First-principles data

1. TiSnPb2O6 in No. 99: SevenNet-l3i5 (machine-learned potential) formation energy -1.8 eV/atom
2. Cu5Hg2Al in I4/mmm: GGA-PBEsol formation energy 0.0 eV/atom
3. ScAl6GaP8 in P3m1: HSE formation energy -0.7 eV/atom
4. AlMo2Co3 in No. 123: PBEsol+SOC density of states within about 0.2 eV of the Fermi level 0.505 states/eV per atom
5. Cs4Ca4AsPSb2 in Aem2: PET-OMat-S+D3(BJ) (machine-learned potential) formation energy -0.8 eV/atom
6. LuSF in No. 166, +1.12% shear strain between [0001] and [11-20]: GGA-PBEsol (remark: doubtful) electron effective mass 0.52 m_e
7. BiCsTe2 in No. 160: r²SCAN shear modulus (Hill average) 14.05 GPa, Young's modulus (Hill average) 35.76 GPa, elastic constant C11 42.14 GPa, elastic constant C12 16.78 GPa, elastic constant C13 17.71 GPa
8. PdNi2Ir4Fe in No. 6: SevenNet-0 (machine-learned potential) volume 13 Å³/atom
9. InHf2Te4 in No. 10, +2% uniaxial strain along [010]: GGA-PBEsol volume 32 Å³/atom
10. Al2LuYO6 in No. 164, +2% uniaxial strain along [1-100], other dimensions held: TASK calculated band gap 5.6 eV
11. Ba4As2S in No. 227, on the lattice of Ba4P2S: r²SCAN bulk modulus 33 GPa
12. LiH3NI in P21: DFT-LDA (remark: doubtful: it includes the strain energy of another functional's geometry) formation energy -0.9 eV/atom
13. LaFeO3 in R-3c, spins up-down-up-down: DFT-LDA (remark: doubtful: so small a gap may close between the k-points) calculated band gap 0.1 eV
14. Zr2NbNi4Si4 in Imm2: GGA-PBEsol density of states within about 0.4 eV of the Fermi level 0.515 states/eV per atom
15. AlZn4Ca2Si3 in No. 21: r²SCAN (remark: without LO-TO splitting) highest zone-center phonon 299 cm-1
16. Mo2IrCo5 in Amm2, +1.5% shear strain between [010] and [100]: r²SCAN mean distance to the nearest neighbour 2.510 Å, shortest distance from Mo to its first shell of neighbours 2.480 Å, longest distance from Mo to its first shell of neighbours 2.670 Å